Calculated properties

## cyclo[CH(CH$_2$CH$_3$)CH$_2$CH$_2$CH$_2$CH$_2$]* → cyclo[C(CH$_2$CH$_3$)CH$_2$CH$_2$CH$_2$CH$_2$]* + H* on Rh(100)
rev-vdW-DF2 results
remark: not checked against measurements
ΔE$_r$ (each adsorbed species calculated separately): 0.05 eV